DFT results

Formula  Symmetry  Case  measured  Method  Remark  Result
elpasolite Cs2AgInCl6  -  -1% uniaxial strain along [111]  -  PBEsol  doubtful  hole mass (harmonic mean over directions) 0.614 m_e
B3Al2P3As2  Imm2  -  -  r2SCAN  -  theoretical smallest direct gap 0.477 eV
HfNbSiGe  Pmmm  -  -  PET-OMat-S (machine-learned potential)  -  lowest optical phonon at the zone centre (negative if imaginary) -26.50 cm⁻¹
TlPbI3  Cmcm  -  band gap = 2.3 eV  HSEsol  -  theoretical band gap 2.8 eV